We ran RPBE on a (0001) slab of MoPd2 (P6_3/mmc, #194) and found that its DFT (RPBE) adsorption energy for H* is 0.15 eV, its RPBE adsorption energy of OH is 0.74 eV and its energy of adsorption of H minus that of OH using the Hammer–Hansen–Nørskov revised PBE (RPBE) functional is -0.59 eV.
When a (10-11) slab of Nb3Mo3Te8 (R3, #146) (slab: large) is calculated with RPBE, the DFT (RPBE) adsorption energy for H* is 0.12 eV, the DFT (RPBE) adsorption energy for S* is -0.66 eV and the difference in energy of adsorption (H minus S) at the GGA-RPBE level is 0.78 eV.
When a (111) slab of Os2Ga5Si (Pnnm, #58) (slab: large) is calculated with RPBE, the DFT (RPBE) adsorption energy for H* is -0.55 eV, the DFT (RPBE) adsorption energy for S* is -0.73 eV and the difference in energy of adsorption (H minus S) at the GGA-RPBE level is 0.17 eV.
When a (112) slab of Pd8AsS (P-4, #81) is calculated with RPBE, the DFT (RPBE) adsorption energy for H* is -0.39 eV.
When a (001) slab of Ti5Pd25Te8 (I4/m, #87) is calculated with RPBE, the DFT (RPBE) adsorption energy for H* is -0.10 eV.
We ran RPBE on a (10-10) slab of Ir3Pd13Sb16 (P-3m1, #164) and found that its DFT (RPBE) adsorption energy for H* is -0.26 eV, its DFT (RPBE) adsorption energy for S* is -0.25 eV and its difference in energy of adsorption (H minus S) at the GGA-RPBE level is -0.01 eV.
When the (100) surface of MgCu4In (F-43m) is calculated with RPBE, the DFT (RPBE) adsorption energy for H* is -0.18 eV.
We ran RPBE on a (10-10) slab of ScTi2GeN2 (P6_3/mmc, #194) (slab: large) and found that its DFT (RPBE) adsorption energy for H* is 0.22 eV.
When a (100) slab of BiIrSe (P2_13, #198) is calculated with RPBE, the DFT (RPBE) adsorption energy for H* is -0.39 eV.
We ran RPBE on the (10-11) surface of LiMgNiZn3 (R3m) and found that its DFT (RPBE) adsorption energy for H* is -0.08 eV.
When the (001) surface of MnPd4I (I4/mmm) is calculated with RPBE, the DFT (RPBE) adsorption energy for H* is -0.09 eV.
When the (021) surface of ZrSi2 (Cmcm) is calculated with RPBE, the DFT (RPBE) adsorption energy for H* is -0.45 eV, the DFT (RPBE) adsorption energy for N* is -0.74 eV and the difference in energy of adsorption (H minus N) at the GGA-RPBE level is 0.29 eV.
When a (001) slab of Ta7Ni18Pd3 (P2_1/m, #11) is calculated with RPBE, the DFT (RPBE) adsorption energy for H* is -0.18 eV, the RPBE adsorption energy of OH is -0.82 eV and the energy of adsorption of H minus that of OH using the Hammer–Hansen–Nørskov revised PBE (RPBE) functional is 0.63 eV.
We ran RPBE on a (110) slab of Co4Ga3Ge (Im-3m, #229) and found that its DFT (RPBE) adsorption energy for H* is -0.24 eV.
We ran RPBE on a (0001) slab of SrCaNi3 (P-3m1, #164) (slab: large) and found that its DFT (RPBE) adsorption energy for H* is -0.52 eV, its RPBE adsorption energy of CO is -0.44 eV and its energy of adsorption of H minus that of CO using the Hammer–Hansen–Nørskov revised PBE (RPBE) functional is -0.08 eV.
When a (112) slab of MnCoNiGa (I-4m2, #119) is calculated with RPBE, the DFT (RPBE) adsorption energy for H* is -0.52 eV, the DFT (RPBE) adsorption energy for N* is -0.30 eV and the difference in energy of adsorption (H minus N) at the GGA-RPBE level is -0.22 eV.
When the (11-20) surface of Fe2Si (P-3m1) (slab: large) is calculated with RPBE, the DFT (RPBE) adsorption energy for H* is -0.61 eV, the DFT (RPBE) adsorption energy for Cl* is -1.20 eV and the difference in energy of adsorption (H minus Cl) at the GGA-RPBE level is 0.58 eV.
When a (10-10) slab of IrPt3Sn4 (P-3m1, #164) (slab: large) is calculated with RPBE, the DFT (RPBE) adsorption energy for H* is -0.36 eV, the DFT (RPBE) adsorption energy for S* is -0.35 eV and the difference in energy of adsorption (H minus S) at the GGA-RPBE level is -0.01 eV.
We ran RPBE on a (001) slab of ZrSiAs (P4/nmm, #129) (slab: large) and found that its DFT (RPBE) adsorption energy for H* is -0.21 eV, its RPBE adsorption energy of OH is 0.34 eV and its energy of adsorption of H minus that of OH using the Hammer–Hansen–Nørskov revised PBE (RPBE) functional is -0.55 eV.
We ran RPBE on a (20-21) slab of ZrIr3B4 (P6_3/m, #176) (slab: large) and found that its DFT (RPBE) adsorption energy for H* is -0.36 eV, its DFT (RPBE) adsorption energy for S* is -1.72 eV and its difference in energy of adsorption (H minus S) at the GGA-RPBE level is 1.36 eV.
When Cu4Pd12S7 (I-43m, #217) is calculated with RPBE (remark: −0.05 eV on another face), the DFT (RPBE) adsorption energy for H* is -0.35 eV.
We ran RPBE on the (111) surface of RuIn2Sn (P42/mnm) and found that its DFT (RPBE) adsorption energy for H* is -0.33 eV, its DFT (RPBE) adsorption energy for S* is -0.80 eV and its difference in energy of adsorption (H minus S) at the GGA-RPBE level is 0.46 eV.
We ran RPBE on a (102) slab of famatinite Cu3SbS4 (I-42m, #121) and found that its DFT (RPBE) adsorption energy for H* is -0.49 eV.
When a (111) slab of NiCuBi (Fm-3m, #225) is calculated with RPBE (remark: relaxed again to a volume 9% larger than its try's), the DFT (RPBE) adsorption energy for H* is -0.29 eV.
When a (100) slab of OsNb3Mo2Te8 (P1, #1) (slab: large) is calculated with RPBE (remark: relaxed again to a volume 9% larger than its try's), the DFT (RPBE) adsorption energy for H* is 0.15 eV, the DFT (RPBE) adsorption energy for S* is -0.51 eV and the difference in energy of adsorption (H minus S) at the GGA-RPBE level is 0.66 eV.
We ran RPBE on a (001) slab of Ta2ReAu2 (I4/mmm, #139) (slab: large) and found that its DFT (RPBE) adsorption energy for H* is -0.08 eV, its DFT (RPBE) adsorption energy for Cl* is -0.53 eV and its difference in energy of adsorption (H minus Cl) at the GGA-RPBE level is 0.46 eV.
We ran RPBE on a (112) slab of Ni6SnSb (P4/mmm, #123) and found that its DFT (RPBE) adsorption energy for H* is -0.66 eV, its DFT (RPBE) adsorption energy for Cl* is -0.96 eV and its difference in energy of adsorption (H minus Cl) at the GGA-RPBE level is 0.30 eV.
We ran RPBE on a (001) slab of Ti2W11Al5 (P2/m, #10) (slab: large) and found that its DFT (RPBE) adsorption energy for H* is -0.17 eV.
When a (100) slab of Ni2Cu4Sn5 (C2/c, #15) (slab: large) is calculated with RPBE, the DFT (RPBE) adsorption energy for H* is -0.11 eV, the DFT (RPBE) adsorption energy for S* is -0.65 eV and the difference in energy of adsorption (H minus S) at the GGA-RPBE level is 0.54 eV.
When a (0001) slab of Ni4GaAl3 (P6/mmm, #191) is calculated with RPBE, the DFT (RPBE) adsorption energy for H* is -0.57 eV, the RPBE adsorption energy of CH3 is 0.33 eV and the energy of adsorption of H minus that of CH3 using the Hammer–Hansen–Nørskov revised PBE (RPBE) functional is -0.89 eV.
When a (10-12) slab of YPdSb (P6_3mc, #186) is calculated with RPBE, the DFT (RPBE) adsorption energy for H* is -0.85 eV.
We ran RPBE on RuP (P-1, #2) and found that its DFT (RPBE) adsorption energy for H* is -0.34 eV.